Simulation summary

hexagonal Ag3B (space group P6322); LDA (VWN); DOS near EF (about ±0.2 eV) 0.152 states/eV per atom
monoclinic InGaAlSbP4 (space group Pm); PET-OMat-S (machine-learned potential); formation energy from the elements -0.14 eV atom⁻¹